First-principles data

compound & symmetry & system & theory & result & measured \\
\hline
YNbO4 & P2/c & (001) surface, 10.5 Å film & PBEsol & IP 7.22 eV & - \\
SnO2 & P3121 & (0001) surface, 8.3 Å film & PBEsol & electron affinity 5.63 eV & SnO2 (P42/mnm): electron affinity = 4.8 eV \\